Calculated properties

Al1 B1 Cu2 Se4 [I-4, #82] (+1.5% [001] uniaxial strain) was studied in vdW-DF3-opt1, where its E(ε) − E(0) equals 0.839 meV per atom and its uniaxial stress (+ tensile, − compressive) equals 1.042 GPa.
Al1 Ga1 P2 [P-4m2, #115] (-0.8% (110) biaxial strain) was studied in GFN1-xTB (tight binding), where its E(ε) − E(0) equals 0.882 meV per atom and its average in-plane stress (tensile positive) equals -0.833 GPa.
Within PBEsol, SrBeSbH [P3m1] (-3% uniaxial strain along [0001]) is found to have an E(ε) − E(0) of 3.818 meV per atom and a uniaxial stress (+ tensile, − compressive) of -2.181 GPa.
Fe3Al [Fm-3m] (+3.6% biaxial strain in the (111) plane) was studied in MEAM (force field), where its E(ε) − E(0) equals 29.05 meV per atom and its average in-plane stress (tensile positive) equals 10.15 GPa.
thortveitite-type Y2Si2O7 (+0.75% (100) biaxial strain) was studied in r²SCAN, where its E(ε) − E(0) equals 0.918 meV per atom and its average in-plane stress (tensile positive) equals 1.506 GPa.
Within vdW-DF3-opt2, wurtzite ZnS (applied [1-100]–[0001] shear of +2.25%) is found to have an E(ε) − E(0) of 0.835 meV per atom and a τ of 0.607 GPa.
Fe1 Mn5 [P-62m, #189] (applied [11-20]–[1-100] shear of +2.25%) was studied in PET-OMat-S (machine-learned potential), where its E(ε) − E(0) equals 1.748 meV per atom and its τ equals 2.238 GPa.
Within r2SCAN+D3(BJ), 1T-SnSe2 [P-3m1] (+3.38% shear strain between [11-20] and [0001]) is found to have an E(ε) − E(0) of 0.845 meV per atom and a τ of 0.303 GPa.
Within rVV10, BiSbTe5 [Cm] (-2% uniaxial strain along [010]) is found to have an E(ε) − E(0) of 1.804 meV per atom and a uniaxial stress (+ tensile, − compressive) of -0.785 GPa.
Within OFR2, SiGe [P-6m2] (+0.5% biaxial strain in the (0001) plane) is found to have an E(ε) − E(0) of 0.187 meV per atom and an average in-plane stress (tensile positive) of 1.080 GPa.
La1 O4 Ta1 [I4_1/a, #88] (+3.6% (001) biaxial strain) was studied in SCAN+rVV10, where its E(ε) − E(0) equals 25.29 meV per atom and its average in-plane stress (tensile positive) equals 7.741 GPa.
Within LDA, Al1 Ga2 In1 Sb4 [Amm2, #38] (-3% (100) biaxial strain) is found to have an E(ε) − E(0) of 18.20 meV per atom and an average in-plane stress (tensile positive) of -3.348 GPa.
Within non-SCC DFTB (tight binding), O2 Si1 [P2_1/c, #14] ((001) in-plane biaxial strain of -2.4%, no out-of-plane cell relaxation) is found to have an E(ε) − E(0) of 1.943 meV per atom and an average in-plane stress (tensile positive) of -1.067 GPa.
Within r2SCAN+D3(BJ), Hf1 S4 Zr1 [C2/m, #12] (-1.5% [010] uniaxial strain) is found to have an E(ε) − E(0) of 2.387 meV per atom and a uniaxial stress (+ tensile, − compressive) of -2.165 GPa.
Within SevenNet-l3i5 (machine-learned potential), Cs2 F4 O2 Os1 [C2/m, #12] (-1.2% [001] uniaxial strain) is found to have an E(ε) − E(0) of 0.147 meV per atom and a uniaxial stress (+ tensile, − compressive) of -0.194 GPa.
Mg1 S4 Zn3 [P-43m, #215] (-4.5% (001) biaxial strain) was studied in OFR2, where its E(ε) − E(0) equals 22.70 meV per atom and its average in-plane stress (tensile positive) equals -4.155 GPa.